Calculated properties

1. a-InGaZnO4 at a low density of 4.75 g/cm³, In atom (neighbours O at 2.05, 2.10 and 2.18 Å; H at 1.70 Å; nearest metal Zn at 2.99 Å; 1.7 Å from the defect) at an O vacancy holding two H (charge 0; as two H on metals; the missing O was bonded to 2 In and 1 Ga; nearest metals Ga at 1.9 Å, In at 2.3 Å, In at 2.3 Å, In at 3.5 Å and Zn at 4.0 Å): HSE06 ΔSCF on r2SCAN geometries (remark: not checked against measurements; a learned potential made the glass) In 3d XPS binding energy shift vs. the mean over In atoms in the defect-free film -0.02 eV